BaSr3O4 (space group No. 221)
functional: PBE0
average volume per atom: 18.2 Å3/atom